DFT results

Sr6SiSn2 (P-62m), (10-10) surface, 7.5 Å film by HSE06 (remark: doubtful: it includes the strain energy of another functional's geometry) => surface energy 0.63 J/m^2
tetragonal ordered Ta$_{0.8}$Nb$_{0.2}$Mo (#123), (110) surface, 9.0 Å thick layer by r2SCAN+SOC (remark: doubtful: it includes the strain energy of another functional's geometry) => surface energy 2.84 J/m^2
NbPdSi (P-62m), (10-10) surface, 14.8 Å film by HSE12s (remark: doubtful: it includes the strain energy of another functional's geometry) => surface energy 2.05 J/m^2
orthorhombic CaIn$_2$SnBi$_2$ (#26), (010) surface, 10.7 Å thick layer by PBEsol => surface energy 0.57 J/m^2
orthorhombic Hf$_2$CuSi$_4$ (#63), (001) surface, 7.3 Å thick layer by BEEF-vdW (remark: doubtful: it includes the strain energy of another functional's geometry) => surface energy 1.90 J/m^2
monoclinic Hf$_5$CN$_4$ (#12), (110) surface, 9.1 Å thick layer by LDA (remark: doubtful: it includes the strain energy of another functional's geometry) => surface energy 3.36 J/m^2
orthorhombic NpAl$_4$ (#74), (100) surface, 8.8 Å thick layer by SOGGA (remark: not the ground state; doubtful: it includes the strain energy of another functional's geometry) => surface energy 1.81 J/m^2
tetragonal La$_3$Cr$_2$N$_6$ (#139), (101) surface, 3.7 Å thick layer by HSE06 (remark: doubtful: it includes the strain energy of another functional's geometry) => surface energy 0.85 J/m^2